DFT results

TiHf₄Mg₃N₈ (P4̄m2)
functional: revTPSS
formation enthalpy: -1.6 eV atom⁻¹

GaPt (P4/mmm)
functional: DFT (r2SCAN)
cell volume per atom: 15 Å³/atom

Ag₉Li₃Te₂ (P3̄)
functional: DFT (r2SCAN)
total magnetic moment per atom: 0.0 μB/atom

Sn₂Mn₆B (P6̄2m)
functional: DFT (r2SCAN)
site magnetic moment (max.): 3.48 Bohr magnetons
magnetisation μ_0M: 1.72 T
unsigned degree of spin polarisation at E_F: 57 %
energy advantage of parallel spin alignment over the best alternative arrangement: 13 meV per magnetic atom